Task: estimate the RPBE result for Au2InSnSb2 (R3m, #160).
Answer: DOS within ~0.2 eV of E_F 0.437 states/eV per atom

Q: What does LDA give for Pd3Sn (Pmmn)?
A: The DOS within ~0.2 eV of E_F is 0.371 states/eV per atom.

Task: estimate the PBEsol result for ZrN (P63/mmc) (started as P-3m1).
Answer: DOS within ~0.2 eV of E_F 0.263 states/eV per atom and ΔE (vs. P63/mmc phase) 0.00 meV atom⁻¹

Task: estimate the WC result for LaFe3Si2 (P6/mmm, #191) (in the unit cell of LaRu3Si2).
Answer: DOS within ~0.2 eV of E_F 1.079 states/eV per atom, spin polarization near the Fermi level -50.41 % and largest on-site spin moment 1.375 Bohr magnetons

Task: estimate the PBEsol result for Ga3AlN3Sb (P3m1).
Answer: DOS within ~0.2 eV of E_F 0.152 states/eV per atom

Q: What does vdW-DF-C09 give for TiWSi4 (Amm2, #38) (+1% [100] uniaxial strain)?
A: The DOS within ~0.2 eV of E_F is 0.512 states/eV per atom.

Q: What does PBE+D3(BJ) give for TaSn2Se6 (P-3m1, #164)?
A: The DOS within ~0.2 eV of E_F is 0.267 states/eV per atom.

Q: What does rVV10+U give for a sheet of CuNiO4?
A: The DOS within ~0.2 eV of E_F is 0.349 states/eV per atom, the spin polarization near the Fermi level is 91.92 % and the largest on-site spin moment is 0.402 Bohr magnetons.